Calculated properties

HSE run on phosphorus occupying the germanium site at the interface of GeO2 grown on (001)-oriented germanium, at a coverage of 1.55 × 10¹⁴ atoms cm⁻² (remark: a nearly equal site gives another shift; an idealized interface; this method failed its lab check) finished: interfacial segregation energy (Ge bulk reference) = -1.65 eV, ΔV_dopant (electron energy, GeO2 − Ge) = -1.29 eV
HSE run on S substituting for Ge at the TiGe2(010)/Ge(001) interface, at a coverage of 1.24 × 10¹⁴ atoms cm⁻² (remark: the contact is strongly strained; the reference site may not be converged; an idealized interface; the same calculation in r2SCAN failed its lab check) finished: interfacial segregation energy (Ge bulk reference) = -3.28 eV, segregation energy E_seg from the TiGe2 interior = -1.29 eV, partition energy in TiGe2 relative to Ge = -1.99 eV
HSE run on Mo_Ti at the TiSi(101)/Si(001) interface, at a coverage of 1.69 × 10¹⁴ atoms cm⁻² (remark: an idealized interface; the same calculation in r2SCAN failed its lab check) finished: segregation energy E_seg from the TiSi interior = -0.17 eV, Δφ_Bn, doped minus clean interface = -0.08 eV
r²SCAN run on H interstitial at the TiSi/Si interface with TiSi(010) ∥ Si(110), at a coverage of 1.59 × 10¹⁴ atoms cm⁻² (remark: the contact is strongly strained; an idealized interface; this method failed its lab check) finished: interfacial segregation energy (Si bulk reference) = -1.77 eV, segregation energy E_seg from the TiSi interior = -0.42 eV, partition energy in TiSi relative to Si = -1.35 eV